Crystal; System; Theory; Remark; d(Sn–O) between the attacked and leaving atoms [Å]; Distance of the molecule's nitrogen atom from the attacked tin atom [Å]; d(N_molecule–H_transferred) [Å]; Internuclear distance r from the migrating H to the leaving-group O [Å]
amorphous ZnSnO3; reaction Sn-O + NH3 → Sn-NH2 + H-O of one molecule with one Sn-O bond, at one 2.03 Å bond picked as typical, with the attacked Sn bonded to 6 O, and the leaving O to 1 Zn and 2 Sn at angles of 106° and 128° to the bond, in the product; r2SCAN+rVV10; "a learned potential made the glass; other bonds change too"; 2.56; 2.08; 2.42; 1.01